K2Na3V5O10 (space group R-3m, No. 166) / DFT-r2SCAN / computed bandgap: 0.39 eV
NaBiO2 (space group C2/c, No. 15) / DFT-HSE06 / computed bandgap: 2.19 eV